Cu3TaTe4 (P-43m), Cu_i center, Δμ at the growth limit of lowest defect ΔH_f by r2SCAN+rVV10 with HSE06 band edges → defect formation energy E^f for a mid-gap Fermi level 0.86 eV